First-principles data

clean tungsten (110) surface, reaction HfI4 → HfI3* + I* at a full inhibitor layer of trimethoxy(propyl)silane (bound by Si(nPr)(OMe)3 → SiC5H13O2* + CH2O* + ½ H2; 2.0 per nm²), less one molecule per cell,, A = 1.48 nm² per cell | rev-vdW-DF2//r2SCAN+rVV10 (remark: not checked against measurements; its electronic state is in doubt; the reference layer relaxed to a lower form) | transition-state energy referenced to the reactants at infinite separation -3.79 eV | E_a from the adsorbed state 0.30 eV | inhibitor-induced shift in transition-state energy (inhibited minus uninhibited surface, each at its best site) 0.91 eV | ΔE_r for forming the adsorbed products from the non-interacting reactants -3.79 eV
hexagonal MoP (space group #187), unsupported (10-10) film with a thickness of 1.68 nm, made, asymmetric slab of 12 atomic layers, P-terminated top surface, T = 300 K, transport along [1-210] | RPBE on rescaled r2SCAN geometries (remark: not checked against measurements) | width-normalized ballistic conductance at ΔE_F = -0.2 eV 11.8 G₀/nm | width-normalized ballistic conductance at ΔE_F = -0.1 eV 12.1 G₀/nm | width-normalized ballistic conductance at ΔE_F = +0.1 eV 11.7 G₀/nm | width-normalized ballistic conductance at ΔE_F = +0.2 eV 11.4 G₀/nm
Nb (space group Im-3m), 1/2⟨111⟩ edge dislocation, Burgers vector 1/2⟨111⟩, line along ⟨112⟩, glide plane (110), dipole array with cores 25 Å apart | DFT-PBEsol (remark: not checked against measurements) | min. ΔV_Voronoi/V_bulk at the core -3.5 % | max[(V_Voronoi − V_bulk)/V_bulk] over core atoms 11.9 % | edge-component core width (25%–75% of the slip) 6.4 Å
Mo(CO)/Mo(321) | r2SCAN+rVV10//rev-vdW-DF2 (remark: the same calculation in rev-vdW-DF2 missed its lab check) | E_form using solid Mo and CH₄, H₂O and H₂ gases as references 0.89 eV